Computed values

| formula | symmetry | case | theory | remark | result |
|---|---|---|---|---|---|
| TaSe2 | P-6m2 | (0001) surface, ending in Se over Ta, Se, Se, Ta, Se, Se and Ta | r²SCAN+rVV10 | - | average surface energy 0.19 J/m^2; cleavage energy E_cl 24.0 meV/Å²; average isotropic surface stress (positive = tensile) -0.1 N/m |
| LuV0.25Co0.75O3 | #62 | random-alloy phase | r²SCAN+U | - | mean atomic volume 10 A^3/atom |
| zinc blende BN | - | N_B defect | r²SCAN with HSE06 band edges | - | number of unpaired electrons in the +2 charge state 0.00; number of unpaired electrons in the +1 charge state 1; number of unpaired electrons in the 0 charge state 0.00; number of unpaired electrons in the -1 charge state 1; number of unpaired electrons in the -2 charge state 0.00 |
| HgCd2Te3 | Cmc21 | F on Te's site, site 4a at 0 0.17 0.37, in the growth that favours it most | r²SCAN+rVV10 with HSE06 band edges | - | formation energy E_f of the defect with charge +1 for a Fermi level at the top of the valence band 0.71 eV; formation energy E_f of the defect with charge -1 for a Fermi level at the top of the valence band 2.25 eV; formation energy E_f of the defect with charge -2 for a Fermi level at the top of the valence band 3.83 eV; formation energy E_f of the defect with charge -3 for a Fermi level at the top of the valence band 4.99 eV |
| wolframite-type NiMoO4 | - | - | r²SCAN+U | - | mean atomic volume 11 A^3/atom |
| YCrTeO6(0001) | #163 | outermost layer a half-occupied layer of Y, subsurface 3 O, from the bulk band edges | r²SCAN+U | - | ionisation energy 7.0 eV |
| ErMoO4Cl | C2/m | Mg on Er's site, in the growth that favours it most | r²SCAN with HSE06 band edges | - | defect formation energy at mid-gap 1.35 eV |
| BaCoOS(0 1 0) | #63 | outermost layer S, subsurface Ba | DFT (r2SCAN) | - | occupied surface-state energy relative to the VBM 0.21 eV; scalar surface stress ½ Tr f (positive if tensile) 0.9 N/m |
| L10 MnAl(1 0 0) | - | outermost layer a half-occupied layer of Mn, subsurface Al | DFT (r2SCAN) | - | E_vac − E_F 4.1 eV |
| double perovskite Ba2DySbO6 | - | V_Dy defect | hybrid DFT (HSE06) | 4f levels left out | ε(+/0) − E_v 1.12 eV; E_c − ε(+/0) 4.51 eV; ε(0/3-) − E_v 1.26 eV; E_c − ε(0/3-) 4.38 eV |
| W0.619Mo0.381S2 | #194 | random-alloy phase | r²SCAN+rVV10 | - | mean separation between nearest-neighbor tungsten and sulfur atoms 2.40 angstrom; mean separation between nearest-neighbor molybdenum and sulfur atoms 2.41 angstrom |
| Zr8Si(1 0 1) | #139 | outermost layer a half-occupied layer of Zr2Si, subsurface 3 Zr | DFT (r2SCAN) | - | scalar surface stress ½ Tr f (positive if tensile) 1.4 N/m |